Calculated properties

| Formula | Symmetry | Case | Method | Remark | Result |
|---|---|---|---|---|---|
| acid dissociation [Zn(NO3)(H2O)5]⁺(aq) ⇌ [Zn(NO3)(OH)(H2O)3](aq) + H2O + H⁺(aq) | - | ligand, in any protonation state: nitrate | r2SCAN-D4/SMD//B3LYP-D4 with 12 explicit outer waters | the same calculation in ωB97M-V/SMD missed its lab check; the method's mean absolute error on like measurements is 2.6 log units | acid dissociation constant (pKa) at 25 °C 5.2 |
| 4H-carborundum | - | B_Si–N_C pair, 4H polytype, charge 0, C3v symmetry, atom: the defect's B, with 3 C as neighbours | r2SCAN | - | Einstein frequency along the stiffest axis (all other atoms fixed) 735 cm⁻¹; ν̃_E (intermediate-stiffness axis, all other atoms fixed) 729 cm⁻¹; Einstein wavenumber along the softest principal axis (all other atoms fixed) 512 cm⁻¹ |
| polar o-phase (Pca21) HfO2 (111) film with 8 layers of metal ions and vacuum on both sides | - | polar axis c, with 4 H2O taken up on each face per 45 Å² cell | r2SCAN+rVV10 | not checked against measurements; some molecules are loosely bound and turn easily; sensitive to the arrangement of H; the k-mesh can miss a band edge | electron affinity E_vac − E_C (bulk E_C, surface with positive bound polarization charge) -0.69 eV; χ (bulk CBM, P⁻ surface) 2.49 eV |
| dissociation of adsorbed SiBr3 into SiBr2* and Br* on Si-terminated C54 TiSi2(111) | - | - | r2SCAN+rVV10//rev-vdW-DF2 | not checked against measurements | energy of reaction with all species adsorbed separately -0.07 eV |
| gallium mononitride | #186 | Ga-site Mg at the (11-20) prism-plane stacking fault, with a shift of 1/2[1-101], charge -1 | r2SCAN | - | magnesium Bader net charge at the nearest site to the fault plane 1.70 e; d_NN(Mg), site closest to fault plane 2.002 angstrom; net atomic charge of Mg from Bader analysis, far from the fault 1.70 e; Mg nearest-neighbour distance far from the fault plane 2.035 angstrom |
| gas-phase DEA pathway of W(CO)2(PH3) with W(CO)2⁻ as the ionic fragment and PH3 as the neutral fragment | - | - | PBE0-D3(BJ)//ωB97X-D3(BJ) | not checked against measurements | thermodynamic energy threshold E_thr at 0 K 0.48 eV |
| Hf3Ni4Ge4 | #71 | r2SCAN structure, axes a < b < c | r2SCAN | - | ⟨v_F⟩ 3.71 ×10⁵ m/s |
| wurtzite AlN with Ga on 16.7% of the cation sites | - | stress-free, one quasi-random Al40Ga8N48 cell, uniform polarization reversal through the layered hexagonal structure | LDA | the same calculation in r2SCAN+rVV10 missed its lab check; real films switch at far lower fields | forward-switching intrinsic E_c, from the steepest gradient of the energy–polarization path 33.2 MV/cm; intrinsic E_c from the steepest slope of the path (backward) 33.2 MV/cm |
| gaseous Zn(OAc)⁺ | - | singlet, cation of: (acetato)zinc | ωB97X-D3(BJ) | - | net Hirshfeld charge on the Zn atom 1.05 e; Hirshfeld charge on the acetato ligand -0.05 e |
| Si(100)-(2×1), with one Cl on each dimer atom | - | etch step (*Si)2(*SiCl)SiCl + MeOH(g) → (*Si)2(*SiCl)Si(OCH3) + HCl(g) (MeOH replacing Cl), 1.18 nm² cell | r2SCAN+rVV10 | so low a frequency is only rough | lower bound on the wavenumber of the unstable (imaginary) mode at the TS 94 cm⁻¹ |
| threefold-coordinated Ga atom with one dangling bond and three N neighbours, near the interface between Si3N4 and the polar faces of Al0.25Ga0.75N | - | 0.6 Å into the Al0.25Ga0.75N from interface 1, the metal face, (0001), of Al0.25Ga0.75N against Si3N4, Fermi level at the VBM of Al0.25Ga0.75N, against H2 molecules | r2SCAN | one site in one model; not checked against measurements | defect formation energy at charge +1, measured from the H-passivated configuration of the site -0.98 eV; defect formation energy at charge 0, measured from the H-passivated configuration of the site 1.21 eV |
| gaseous bis(hexafluoroacetylacetonato)palladium (Pd(hfac)2) | - | F atom (bonded to C; one of 12 alike), isolated molecule | r2SCAN ΔSCF on r2SCAN+rVV10 geometries | its lab check passed, but lacked some of these elements | F 1s core ionization energy (vacuum-level reference, calibrated using one measured peak) 694.25 eV; F 1s core-electron binding energy shift (ΔCEBE) relative to F bound to H in an isolated HF molecule -0.06 eV; F 1s XPS shift due to initial-state effects, relative to H-bound F in HF vapor 1.71 eV; final-state contribution to the F 1s core-level shift relative to F bonded to H in gas-phase HF -1.77 eV |
| a-Si3N4 with 4.3 NH2/nm² and 4.3 NH/nm² | - | reaction Mo(CO)6 → Mo(CO)5* + CO at a full inhibitor layer of CF3COOH (bound by CF3COOH + NH2* → C2O2F3* + NH3; 3.4 per nm²), 1.16 nm² cell | HSE06-D3(BJ)//r2SCAN+rVV10 | not checked against measurements; from a constrained structure, not a true saddle; its edge-sharing tetrahedra may be unusually reactive; one patch of a glass that a learned potential made; the slab has a lower form | transition-state energy relative to the separated reactants 1.51 eV; activation barrier from the adsorbed state 1.99 eV; change in transition-state energy on inhibition, inhibited minus uninhibited, most favourable site on each surface 1.02 eV |
| BCl_ads on nickel (111) | - | - | rev-vdW-DF2 | - | q_ads (Bader) 0.02 e; change in work function due to adsorption of one adsorbate per 0.85 nm² 0.04 eV; largest harmonic frequency of the adsorbed species 921 cm⁻¹ |
| N_O in low-density a-InGaZnO4 (5.24 g/cm³) | - | charge -1, as a nitride ion, with N bonded to Ga at 1.85 Å, Ga at 1.93 Å, Zn at 1.99 Å, Zn at 2.12 Å | r2SCAN | a learned potential made the glass | highest harmonic vibrational frequency of the defect atoms (host fixed) 724 cm⁻¹; q_Bader of that N -1.58 e |
| amorphous oxide of Ga and Zn in the atomic ratio 2:1 | - | Ga atom (neighbours O at 1.80, 1.80 and 1.92 Å; nearest metal Ga at 2.80 Å; 1.65 Å from the defect) with the most spin in its sphere at an O vacancy holding one H (charge 0; as H on metal; the missing O was bonded to 2 Ga and 1 Zn; nearest metals Ga at 1.6 Å, Ga at 1.8 Å, Zn at 2.1 Å, Ga at 3.2 Å and Ga at 3.3 Å) | HSE06 on r2SCAN geometries | a learned potential made the glass; this form is never the stable one in HSE06 | s-orbital spin population in the atom's PAW sphere 0.058 electrons; p-orbital spin population in the atom's PAW sphere 0.099 electrons; d component of the site-projected spin magnetisation (PAW sphere) 0.016 electrons |
| Mg cluster with 4 atoms on Cu(111) | - | lowest form found, unreacted with the surface | r2SCAN+rVV10 | this method missed its lab check; the program warned about an electronic state | detachment energy of one atom to an isolated adatom -0.11 eV |
| amorphous Si4O5N2 | - | one NH3 molecule, at one cell's lowest site, centred 2.4 Å from the nearest atom of the undisturbed glass, closest contact N to Si 2.04 Å, at rest | r2SCAN+rVV10 | a learned potential made the glass | highest harmonic normal-mode frequency of the gas species with the glass network fixed 3510 cm⁻¹; rigid-host harmonic frequency ω of guest mode 2 (in descending order of frequency) 3490 cm⁻¹; 3rd highest guest harmonic frequency in the frozen-host approximation 3390 cm⁻¹; guest harm. vib. freq. (4th highest, glass fixed) 1640 cm⁻¹; guest harm. vib. freq. (5th highest, glass fixed) 1620 cm⁻¹; guest harm. vib. freq. (6th highest, glass fixed) 1300 cm⁻¹ |
| the gas-phase oxidative addition RhCl(PF3)2 + N2H4 → Rh(NH2)2Cl(PF3)2 | - | - | transition-state theory with Eckart tunneling on PW6B95-D3(BJ)//ωB97X-D3(BJ) | the same calculation in ωB97M-V missed its lab check on rates; spin-contaminated; needs a change of spin, so may be far slower; may be far slower at low pressure; the pair may be trapped as a complex | decadic logarithm of the infinite-pressure rate coefficient in cm³ s⁻¹ molecule⁻¹ for the singlet route at 100 °C -22.9; decadic logarithm of the infinite-pressure rate coefficient in cm³ s⁻¹ molecule⁻¹ for the singlet route at 200 °C -21.2; decadic logarithm of the infinite-pressure rate coefficient in cm³ s⁻¹ molecule⁻¹ for the singlet route at 300 °C -20.0; decadic logarithm of the infinite-pressure rate coefficient in cm³ s⁻¹ molecule⁻¹ for the singlet route at 400 °C -19.1 |
| bare RuAl(110) | - | Cl atom (in Cl3Nb; bonded to Nb; Cl-Nb 2.31 Å) of reacted NbCl5 (split into Cl3Nb (on Al and Ru) and 2 × Cl (on Al and Ru)), coverage 1.00 per nm² | r2SCAN+rVV10 | other products may be lower | vertical offset Δz from the highest non-H atom of the pre-adsorption surface 3.6 angstrom |
| gaseous RuCl(CO)4⁺ | - | singlet, cation of: tetracarbonylchlororuthenium | ωB97X-D3(BJ) | - | zero point energy (ZPE) 0.977 eV |
| dimagnesium plumbide | #62 | r2SCAN structure, axes b < a < c | PBEsol + Boltzmann transport with a constant mean free path | not checked against measurements | [ρ(B) − ρ(0)]/ρ(0) (orbital, B ⊥ J, mean of three axes, Bλ = 100 T nm) 3.6 %; [ρ(B) − ρ(0)]/ρ(0) (orbital, B ⊥ J, mean of three axes, Bλ = 1000 T nm) 73 %; longitudinal orbital magnetoresistance Δρ/ρ at Bℓ = 100 T nm, averaged over three axes 1.5 %; longitudinal orbital magnetoresistance Δρ/ρ at Bℓ = 1000 T nm, averaged over three axes 14 % |
| free-standing (101) slab of tetragonal (P42/nmc) ZrO2 with 6 cation layers | - | indexed on a 3.6 × 3.6 × 5.2 Å cell, bare, doped with 1 Si for Zr per 45 Å² cell, dopants in the second cation layer | r2SCAN+rVV10 | this method missed its lab check | segregation energy E_seg with respect to the middle of the film (negative values favor segregation) -0.141 eV per Si |
| hydroxylated (101) face of α-cristobalite (SiO2) bearing 4.9 Q³ silanols per nm² | - | etch step (*O)3SiF + HF(g) + iPrOH(g) → (*O)2SiF2 + *OH + CH3(CH(CH3)(OH))(g) (HF breaking the Si-O back bond, with iPrOH as the proton's relay), 1.63 nm² cell | transition-state theory on HSE06-D3(BJ)//r2SCAN+rVV10 | r2SCAN+rVV10 missed its lab check on barriers; a higher saddle may lie on the way; a lower path may exist; the products lie above the transition state | log₁₀ of the surface reaction rate constant k (s⁻¹) from the adsorbed state at 25 °C -14.8; log₁₀ of the surface reaction rate constant k (s⁻¹) from the adsorbed state at 250 °C -3.4; log₁₀ of the surface reaction rate constant k (s⁻¹) from the adsorbed state at 600 °C 2.7 |